Calculated properties

| Compound | Space group | Case | Functional | Result |
|---|---|---|---|---|
| chalcopyrite CuBSe2 | I-42d, no. 122 | -1.5% (100) biaxial strain | LDA | strain energy per atom 3.649 meV/atom; average in-plane stress (tensile positive) -2.402 GPa |
| ordered Sn0.75Ge0.25S0.5Se1.5 | P3m1, no. 156 | +2.4% axial strain in the [1-100] direction | r2SCAN+D3(BJ) | strain energy per atom 4.510 meV/atom; uniaxial stress (tension positive) 2.421 GPa |
| GaBP2 | P3m1, no. 156 | +2.4% (10-10) biaxial strain | PBEsol | strain energy per atom 14.54 meV/atom; average in-plane stress (tensile positive) 6.158 GPa |
| Co2SbAsS2 | P2_1, no. 4 | +1% axial strain in the [001] direction | MS1 | strain energy per atom 1.279 meV/atom; uniaxial stress (tension positive) 2.762 GPa |